- cubic Ni₁₆V₆Si₇ (Fm-3m), (111) surface plane, terminated by 3 Ni, with Ni₂Si₄ beneath: r2SCAN WF 4.70 eV
- orthorhombic V₃B₄ (Immm), (001) surface plane, V-terminated, with B beneath: r2SCAN WF 3.93 eV
- orthorhombic Sn₂GaInBa₃ (Imm2), (001) surface plane, Ba-terminated, with Sn and In beneath: r2SCAN WF 1.81 eV
- monoclinic Sn₂ZnNa₆ (C2/m), (010) surface plane, Sn2ZnNa6-terminated, with Sn2ZnNa6 beneath: r2SCAN WF 3.07 eV
- Y3PdPt2In3 (P-62m), (11-20) surface, ending in In over 2 Y: r2SCAN WF 3.37 eV
- B2 CdHo, (110) surface plane, CdHo-terminated, with CdHo beneath: r2SCAN WF 3.74 eV
- InNb3S6 (P63/mcm), (0001) surface, ending in half a plane of In over 3 S: r2SCAN WF 4.70 eV
- hexagonal AlPdTi (P6₃/mmc), (10-11) surface plane, Al-terminated, with Ti beneath: r2SCAN WF 3.98 eV